Computed values

The (001) face of orthorhombic CrB (t_film = 7.2 Å) was studied in LDA (remark: doubtful), where its electronic density of states near the Fermi level (within about 0.2 eV) equals 1.006 states/eV per atom.

Within r²SCAN+D3(BJ), InGa3S4 in P3m1 is found to have a computed largest energy gap near the Fermi level of 1.799 eV and a computed energy separation between the highest filled and lowest empty states of 1.799 eV.

The (010) face of PtPdSi₂ in Pmc2₁ (t_film = 12.2 Å) was studied in PBE, where its average nearest-neighbour interatomic distance equals 2.417 Å, its film thickness measured between the outermost atomic centers equals 10.93 Å and its minimum atomic pair distance r_min equals 2.384 Å.

A sheet of ThTe2I2 in C2/m (2 layers) was studied in r²SCAN+rVV10, where its computed VBM–CBM gap equals 1.37 eV.